Simulation summary

* BaSr2Zr3O9 (space group P4/mmm): rigid-ion Morse (force field) second-order elastic constant C44 74.28 GPa, polycrystalline Poisson's ratio ν (Hill average) 0.264, longitudinal sound speed in the polycrystalline material 7.536 km s⁻¹, isotropic aggregate V_S 4.267 km s⁻¹, Θ_D (elastic) 579.1 K
* TiTaAl2 (space group P4/mmm): r2SCAN+rVV10 (remark: doubtful) average electron speed at the Fermi level 4.395 10⁵ m/s
* ReMoS4, nanosheet: DFT-PBE electronic density of states near the Fermi level (within about 0.2 eV) 0.495 states/eV per atom
* AuCuSn2 (space group #44), -3% biaxial strain in the (100) plane: DFT (LDA) (remark: doubtful: the k-mesh, or the interpolation on it, may be too coarse) electronic density of states near the Fermi level (within about 0.2 eV) 0.356 states/eV per atom
* InSbNi2O6 (space group R3), +2% biaxial strain in the (0001) plane: MACE-MPA-0 (machine-learned potential) volume 11.7 Å³/atom
* InAl7 (space group #123): optB86b-vdW volume 17.7 Å³/atom
* Eu2Re15Ge2 (space group #166): PBE+U largest on-site spin moment 6.610 μB
* MoIr (space group #187): PET-OMAD-S (machine-learned potential) heat of formation -0.19 eV/atom